Simulation summary

Formula & Symmetry & Theory & Volume [Å³/atom] \\
\hline
LiZn2ScS4 & R-3m & r²SCAN & 19.0 \\
Bi2IrSe5 & P-1, No. 2 & HSE06+D3 & 25.6 \\